Calculated properties

Crystal	Symmetry	Functional	V/N [Å3/atom]
indium scandium oxide (InScO2)	R-3m	LDA	14.9